Calculated properties

Q: What does r2SCAN give for trigonal AlScTeO6 [P312, #149]?
A: The formation energy is -2.51 eV per atom.

Q: What does r2SCAN+rVV10 give for rhombohedral La2SeBr2 [R-3m, #166]?
A: The formation energy is -2.16 eV per atom.